{"compound": "W in place of one Mo atom 2.4 Å below the Si-terminated Mo3Si(110) surface", "method": "rev-vdW-DF2", "height of the tungsten atom over the uppermost atoms of the pristine surface [Å]": -2.37, "shift of W from its lattice site [Å]": 0.01, "d_min(W–Mo) [Å]": 2.50, "d_min(W–Si) [Å]": 2.55, "QTAIM charge of W [e]": 0.09, "largest shift in a host atom's position [Å]": 0.03}